{"compound": "Hf0.5Zr0.5O2 doped with 12.5% V (cation-site basis) in the polar orthorhombic Pca2_1 phase, with 3.12% cation vacancies (cation-site basis) as charge compensation", "system": "fully relaxed Zr14Hf13V4O64 supercell, one special quasi-random structure", "method": "DFT (PBEsol)", "remark": "linear only in small fields", "mean static relative permittivity at constant strain": 34.4, "static dielectric constant along the long a axis at fixed strain": 27.5, "constant-strain static dielectric constant, b-axis component": 31.2, "static dielectric constant along the polar c axis at fixed strain": 44.5}
{"compound": "monoclinic HfO2 (P21/c) alloyed with Al and Nb at 12.5% and 12.5% of the metal sites, respectively", "system": "fully relaxed Hf24Al4Nb4O64 supercell, one special quasi-random structure", "method": "DFT-LDA", "mean static relative permittivity at constant strain": 19.0, "smallest eigenvalue of the static ε_r tensor at zero strain change": 15.6, "middle eigenvalue of the static dielectric tensor at fixed strain": 19.8, "ε_max^S (static, largest principal value)": 21.5}
{"compound": "lanthanum and gallium co-doped monoclinic ZrO2 (P21/c) on 6.25% and 6.25% of cation sites respectively, with 3.12% of O sites vacant for charge compensation", "system": "fully relaxed Zr28La2Ga2O62 supercell, one special quasi-random structure", "method": "r²SCAN+rVV10", "mean static relative permittivity at constant strain": 22.4, "smallest eigenvalue of the static ε_r tensor at zero strain change": 18.3, "middle eigenvalue of the static dielectric tensor at fixed strain": 22.8, "ε_max^S (static, largest principal value)": 26.0}
{"compound": "polar Pca2₁ HfO2 containing La on 12.5% of cation sites together with compensating O-site vacancies on 3.12% of O sites", "system": "(001) growth plane, 0% biaxial strain, disorder represented by a single quasi-random Hf28La4O62 supercell", "method": "r²SCAN+rVV10", "remark": "not checked against measurements", "mean static relative permittivity at constant strain": 24.1, "out-of-plane static dielectric constant at fixed strain": 26.5, "mean electronic dielectric constant": 4.66, "static dielectric constant along the long a axis at fixed strain": 22.0, "constant-strain static dielectric constant, b-axis component": 23.8, "static dielectric constant along the polar c axis at fixed strain": 26.5}
{"compound": "t-phase HfO2 (space group P42/nmc) with 6.25 cation% Sn", "system": "fully relaxed Hf30Sn2O64 supercell, one special quasi-random structure", "method": "r²SCAN+rVV10", "remark": "this method missed its lab check; linear only in small fields; functionals disagree widely", "mean static relative permittivity at constant strain": 93.9, "smallest eigenvalue of the static ε_r tensor at zero strain change": 17.4, "middle eigenvalue of the static dielectric tensor at fixed strain": 86.3, "ε_max^S (static, largest principal value)": 177.9}
{"compound": "t-phase ZrO2 (space group P42/nmc) with 3.12 cation% Ge", "system": "fully relaxed Zr31GeO64 supercell, one special quasi-random structure", "method": "DFT (PBEsol)", "remark": "the same calculation in r2SCAN+rVV10 missed its lab check", "mean static relative permittivity at constant strain": 44.0, "smallest eigenvalue of the static ε_r tensor at zero strain change": 20.7, "middle eigenvalue of the static dielectric tensor at fixed strain": 55.2, "ε_max^S (static, largest principal value)": 56.0}
{"compound": "RP Ba2TiO4", "system": "(001) film at +2% biaxial strain, space group Cmcm, the ideal Ruddlesden-Popper cell's axes a ≤ b, single domain at 0 K and fixed strain", "method": "r²SCAN+rVV10 with PBEsol's Born charges and ε∞", "remark": "this method missed its lab check", "isotropic average of the static dielectric tensor": 30.4, "out-of-plane static dielectric constant": 18.2, "a-axis static dielectric constant": 36.5, "static relative permittivity along the b axis": 36.5, "c-axis static dielectric constant": 18.2}
{"compound": "RP Sr2TiO4", "system": "(001) film clamped to the lattice of SrRuO3, space group I4/mmm, the ideal Ruddlesden-Popper cell's axes a ≤ b, single domain at 0 K and fixed strain", "method": "DFT-LDA", "remark": "the same calculation in r2SCAN+rVV10 missed its lab check", "isotropic average of the static dielectric tensor": 71.0, "out-of-plane static dielectric constant": 17.8, "a-axis static dielectric constant": 97.7, "static relative permittivity along the b axis": 97.7, "c-axis static dielectric constant": 17.8}
{"compound": "Hf0.5Zr0.5O2 in the monoclinic P21/c structure, Sn content 6.25% of cation sites, uncompensated oxygen-vacancy content 3.12% of oxygen sites", "system": "fully relaxed Hf15Zr15Sn2O62 supercell, one special quasi-random structure", "method": "r2SCAN meta-GGA", "remark": "not checked against measurements", "mean static relative permittivity at constant strain": 20.0, "mean electronic dielectric constant": 4.90, "smallest eigenvalue of the static ε_r tensor at zero strain change": 17.0, "middle eigenvalue of the static dielectric tensor at fixed strain": 20.8, "ε_max^S (static, largest principal value)": 22.3}
{"compound": "orthorhombic Pca2₁ ZrO2 with Ge on 12.5% of cation sites, the dopants ordered in consecutive neighbouring cation planes perpendicular to the polar phase's a axis", "system": "Zr28Ge4O64 periodic cell, no epitaxial constraint, relaxed lattice", "method": "DFT (PBEsol)", "mean static relative permittivity at constant strain": 26.2, "static dielectric constant along the long a axis at fixed strain": 21.6, "constant-strain static dielectric constant, b-axis component": 27.7, "static dielectric constant along the polar c axis at fixed strain": 29.5}
{"compound": "polar Pca2₁ HfO2 containing Sc on 6.25% of cation sites together with compensating O-site vacancies on 1.56% of O sites", "system": "(111) growth plane, +1% biaxial strain, disorder represented by a single quasi-random Hf30Sc2O63 supercell", "method": "DFT (PBEsol)", "remark": "not checked against measurements", "mean static relative permittivity at constant strain": 23.3, "out-of-plane static dielectric constant at fixed strain": 22.2, "mean electronic dielectric constant": 5.09, "static dielectric constant along the long a axis at fixed strain": 20.5, "constant-strain static dielectric constant, b-axis component": 25.1, "static dielectric constant along the polar c axis at fixed strain": 24.3}
{"compound": "rutile TiO2 with 1 Al for Ti and 1 Ta for Ti in 8 formula units", "system": "lowest arrangement found, (101) film clamped to the lattice of RuO2, space group P1, the ideal rutile cell's axes, single domain at 0 K and fixed strain", "method": "DFT-LDA", "remark": "the same calculation in r2SCAN+rVV10 missed its lab check; for one orientation of the dopants; undoped rutile TiO2 comes out much too soft", "isotropic average of the static dielectric tensor": 98.5, "out-of-plane static dielectric constant": 102, "a-axis static dielectric constant": 120, "static relative permittivity along the b axis": 91.9, "c-axis static dielectric constant": 83.2}
{"compound": "polar orthorhombic (Pca21) ZrO2 with C on 3.12% of the cation sites", "system": "stress-free, one quasi-random Zr31CO64 cell", "method": "r²SCAN+rVV10", "mean static relative permittivity at constant strain": 24.2, "static dielectric constant along the long a axis at fixed strain": 21.0, "constant-strain static dielectric constant, b-axis component": 24.9, "static dielectric constant along the polar c axis at fixed strain": 26.6}
{"compound": "BaTiO3 (perovskite, 8 f.u. cell, 2 Sn in place of Ti)", "system": "one quasi-random cell, stress-free, space group Cm, pseudocubic axes a ≤ b ≤ c, single domain at 0 K and fixed strain", "method": "r²SCAN+rVV10 with PBEsol's Born charges and ε∞", "remark": "this method missed its lab check; the cell is polar, so this may be a frozen ferroelectric's response", "isotropic average of the static dielectric tensor": 34.3, "a-axis static dielectric constant": 38.6, "static relative permittivity along the b axis": 38.6, "c-axis static dielectric constant": 25.7}
{"compound": "tetragonal (P42/nmc) Hf0.75Zr0.25O2 with uncompensated vacancies on 3.12% of the O sites", "system": "stress-free, one quasi-random Hf24Zr8O62 cell", "method": "HSE06 hybrid DFT", "remark": "the same calculation in r2SCAN+rVV10 missed its lab check; functionals disagree widely", "mean static relative permittivity at constant strain": 71.8, "smallest eigenvalue of the static ε_r tensor at zero strain change": 17.8, "middle eigenvalue of the static dielectric tensor at fixed strain": 95.7, "ε_max^S (static, largest principal value)": 101.8}
{"compound": "P42/nmc tetragonal Hf0.5Zr0.5O2, La on 6.25% of cation sites, compensating O vacancies on 1.56% of O sites", "system": "epitaxially strained to the (111) plane of the polar phase at +2% biaxial strain, in its own lowest-energy orientation, single Hf15Zr15La2O63 SQS", "method": "r²SCAN+rVV10", "remark": "this method missed its lab check; the tetragonal cell is distorted, and is tetragonal only on average", "mean static relative permittivity at constant strain": 39.3, "static κ normal to the film at fixed strain, fourfold axis about 55° off the film normal": 34.0, "smallest eigenvalue of the static ε_r tensor at zero strain change": 21.3, "middle eigenvalue of the static dielectric tensor at fixed strain": 38.6, "ε_max^S (static, largest principal value)": 57.9}
{"compound": "P42/nmc tetragonal HfO2, Ba on 3.12% of cation sites, compensating O vacancies on 1.56% of O sites", "system": "epitaxially strained to the (111) plane of the polar phase at -2% biaxial strain, in its own lowest-energy orientation, single Hf31BaO63 SQS", "method": "r2SCAN meta-GGA", "remark": "the same calculation in r2SCAN+rVV10 missed its lab check; the tetragonal cell is distorted, and is tetragonal only on average", "mean static relative permittivity at constant strain": 27.6, "static κ normal to the film at fixed strain, fourfold axis about 55° off the film normal": 28.8, "smallest eigenvalue of the static ε_r tensor at zero strain change": 20.4, "middle eigenvalue of the static dielectric tensor at fixed strain": 28.7, "ε_max^S (static, largest principal value)": 33.7}
{"compound": "tetragonal (P42/nmc) ZrO2 with Nd on 12.5% of the cation sites and compensating vacancies on 3.12% of the O sites", "system": "stress-free, one quasi-random Zr28Nd4O62 cell", "method": "HSE06 hybrid DFT", "remark": "the same calculation in r2SCAN+rVV10 missed its lab check", "mean static relative permittivity at constant strain": 38.7, "smallest eigenvalue of the static ε_r tensor at zero strain change": 25.5, "middle eigenvalue of the static dielectric tensor at fixed strain": 37.1, "ε_max^S (static, largest principal value)": 53.6}
{"compound": "tetragonal (P42/nmc) Hf0.5Zr0.5O2 with Ce on 6.25% of the cation sites", "system": "clamped to the polar phase's (111) plane at +3% biaxial strain, in its own lowest orientation, one quasi-random Hf15Zr15Ce2O64 cell", "method": "DFT (PBEsol)", "remark": "the same calculation in r2SCAN+rVV10 missed its lab check; the tetragonal cell is distorted, and is tetragonal only on average", "mean static relative permittivity at constant strain": 28.3, "static κ normal to the film at fixed strain, fourfold axis about 55° off the film normal": 25.9, "smallest eigenvalue of the static ε_r tensor at zero strain change": 21.5, "middle eigenvalue of the static dielectric tensor at fixed strain": 30.4, "ε_max^S (static, largest principal value)": 32.9}
{"compound": "Ca/Mo co-doped tetragonal HfO2 (P42/nmc) with 6.25% Ca and 6.25% Mo on the cation sites", "system": "fully relaxed Hf28Ca2Mo2O64 supercell, one special quasi-random structure", "method": "DFT (PBEsol)", "remark": "the same calculation in r2SCAN+rVV10 missed its lab check; the tetragonal cell is distorted, and is tetragonal only on average; the cell is held, and may deform if free", "mean static relative permittivity at constant strain": 32.7, "smallest eigenvalue of the static ε_r tensor at zero strain change": 24.7, "middle eigenvalue of the static dielectric tensor at fixed strain": 31.8, "ε_max^S (static, largest principal value)": 41.7}
{"compound": "P42/nmc tetragonal HfO2, Gd on 6.25% of cation sites, compensating O vacancies on 1.56% of O sites", "system": "epitaxially strained to the (001) plane of the polar phase at -2% biaxial strain, in its own lowest-energy orientation, single Hf30Gd2O63 SQS", "method": "r²SCAN+rVV10", "remark": "this method missed its lab check; functionals disagree widely", "mean static relative permittivity at constant strain": 39.4, "strain-clamped static relative permittivity normal to the film, fourfold axis perpendicular to the film normal": 46.4, "smallest eigenvalue of the static ε_r tensor at zero strain change": 20.7, "middle eigenvalue of the static dielectric tensor at fixed strain": 38.6, "ε_max^S (static, largest principal value)": 59.0}
{"compound": "monoclinic (P21/c) ZrO2 with Se on 6.25% of the anion sites", "system": "Zr32O60Se4 periodic cell, no epitaxial constraint, relaxed lattice", "method": "r²SCAN+rVV10", "mean static relative permittivity at constant strain": 23.4, "smallest eigenvalue of the static ε_r tensor at zero strain change": 19.0, "middle eigenvalue of the static dielectric tensor at fixed strain": 25.1, "ε_max^S (static, largest principal value)": 26.0}
{"compound": "polar orthorhombic (Pca21) ZrO2 with Ga on 6.25% of the cation sites, Sc on 6.25% of the cation sites and compensating vacancies on 3.12% of the O sites", "system": "stress-free, one quasi-random Zr28Ga2Sc2O62 cell", "method": "r²SCAN+rVV10", "remark": "the polar phase is strongly distorted; linear only in small fields", "mean static relative permittivity at constant strain": 30.5, "static dielectric constant along the long a axis at fixed strain": 20.8, "constant-strain static dielectric constant, b-axis component": 28.1, "static dielectric constant along the polar c axis at fixed strain": 42.5}
{"compound": "rs-MgO (16-f.u. supercell, 2 Mg replaced with Be)", "system": "one quasi-random cell, (001) film at 0% biaxial strain, space group Cm, pseudocubic axes a ≤ b, single domain at 0 K and fixed strain", "method": "DFT-LDA", "remark": "the same calculation in r2SCAN+rVV10 missed its lab check; r2SCAN+rVV10 misses the rise in permittivity seen in real (Be,Mg)O films", "isotropic average of the static dielectric tensor": 9.85, "out-of-plane static dielectric constant": 9.59, "a-axis static dielectric constant": 9.60, "static relative permittivity along the b axis": 10.4, "c-axis static dielectric constant": 9.59}
{"compound": "ZrO2 (polar orthorhombic, No. 29) doped with Ga and Ta on 6.25% and 6.25% of the cation sites respectively", "system": "fully relaxed Zr28Ga2Ta2O64 supercell, one special quasi-random structure", "method": "HSE06 hybrid DFT", "mean static relative permittivity at constant strain": 26.4, "static dielectric constant along the long a axis at fixed strain": 20.7, "constant-strain static dielectric constant, b-axis component": 29.0, "static dielectric constant along the polar c axis at fixed strain": 29.6}
{"compound": "P42/nmc tetragonal Hf0.5Zr0.5O2:(V,N), V on 6.25% of cation sites, N on 3.12% of anion sites", "system": "fully relaxed Hf15Zr15V2O62N2 supercell, one special quasi-random structure", "method": "r2SCAN meta-GGA", "remark": "the same calculation in r2SCAN+rVV10 missed its lab check; the tetragonal cell is distorted, and is tetragonal only on average; the cell is held, and may deform if free; the atoms moved further after the cell was relaxed, which leaves some stress", "mean static relative permittivity at constant strain": 51.4, "smallest eigenvalue of the static ε_r tensor at zero strain change": 19.4, "middle eigenvalue of the static dielectric tensor at fixed strain": 62.0, "ε_max^S (static, largest principal value)": 72.8}
{"compound": "monoclinic P21/c ZrO2 doped with 6.25% Si on the cation sites", "system": "epitaxially strained to the (001) plane of the polar phase at -3% biaxial strain, in its own lowest-energy orientation, single Zr30Si2O64 SQS", "method": "r2SCAN meta-GGA", "remark": "not checked against measurements", "mean static relative permittivity at constant strain": 18.9, "clamped static out-of-plane κ for the long axis along the film normal and the 2-fold axis in the film plane": 16.2, "mean electronic dielectric constant": 4.78, "smallest eigenvalue of the static ε_r tensor at zero strain change": 15.6, "middle eigenvalue of the static dielectric tensor at fixed strain": 20.1, "ε_max^S (static, largest principal value)": 21.0}
{"compound": "Hf0.5Zr0.5O2 in the monoclinic P21/c structure, Ge content 3.12% of cation sites, uncompensated oxygen-vacancy content 1.56% of oxygen sites", "system": "fully relaxed Zr16Hf15GeO63 supercell, one special quasi-random structure", "method": "r²SCAN+rVV10", "remark": "not checked against measurements", "mean static relative permittivity at constant strain": 18.5, "mean electronic dielectric constant": 4.79, "smallest eigenvalue of the static ε_r tensor at zero strain change": 15.5, "middle eigenvalue of the static dielectric tensor at fixed strain": 19.4, "ε_max^S (static, largest principal value)": 20.7}
{"compound": "polar orthorhombic (Pca21) HfO2 with Al on 6.25% of the cation sites and Ta on 6.25% of the cation sites", "system": "stress-free, one quasi-random Hf28Al2Ta2O64 cell", "method": "DFT (PBEsol)", "mean static relative permittivity at constant strain": 23.1, "static dielectric constant along the long a axis at fixed strain": 19.8, "constant-strain static dielectric constant, b-axis component": 25.5, "static dielectric constant along the polar c axis at fixed strain": 24.0}
{"compound": "SrTiO3 (perovskite, 8 f.u. cell, 4 Ca in place of Sr)", "system": "one quasi-random cell, (001) film clamped to the lattice of SrMoO3, space group Pm, pseudocubic axes a ≤ b, single domain at 0 K and fixed strain", "method": "DFT-LDA", "remark": "the same calculation in r2SCAN+rVV10 missed its lab check; the perovskite cell's tilts and polarity may come from its cation order; for one orientation of the dopants; the cell is polar, so this may be a frozen ferroelectric's response; omits the quantum motion that keeps real SrTiO3 non-polar", "isotropic average of the static dielectric tensor": 52.5, "out-of-plane static dielectric constant": 52.1, "a-axis static dielectric constant": 32.0, "static relative permittivity along the b axis": 73.4, "c-axis static dielectric constant": 52.1}
{"compound": "monoclinic P21/c ZrO2 doped with 6.25% Ge on the cation sites", "system": "epitaxially strained to the (001) plane of the polar phase at -3% biaxial strain, in its own lowest-energy orientation, single Zr30Ge2O64 SQS", "method": "r2SCAN meta-GGA", "remark": "not checked against measurements", "mean static relative permittivity at constant strain": 19.3, "clamped static out-of-plane κ for the long axis along the film normal and the 2-fold axis in the film plane": 16.2, "mean electronic dielectric constant": 4.84, "smallest eigenvalue of the static ε_r tensor at zero strain change": 16.0, "middle eigenvalue of the static dielectric tensor at fixed strain": 20.5, "ε_max^S (static, largest principal value)": 21.4}
{"compound": "tetragonal (P42/nmc) ZrO2 with Er on 6.25% of the cation sites and compensating vacancies on 1.56% of the O sites", "system": "stress-free, one quasi-random Zr30Er2O63 cell", "method": "DFT (PBEsol)", "remark": "the same calculation in r2SCAN+rVV10 missed its lab check", "mean static relative permittivity at constant strain": 43.4, "smallest eigenvalue of the static ε_r tensor at zero strain change": 22.4, "middle eigenvalue of the static dielectric tensor at fixed strain": 53.1, "ε_max^S (static, largest principal value)": 54.8}